DFT results

Crystal & Symmetry & System & Theory & Bulk modulus B$_{0}$ [GPa] \\
\hline
LiBeSbO4 & Imma & - & r2SCAN & 141 \\
GdZrAs & I4/mmm & - & r2SCAN & 91 \\
SrZn$_{5}$ & P6/mmm & - & r2SCAN & 65 \\
Cr$_{3}$GaC & Pm-3m & no spin & r2SCAN & 243 \\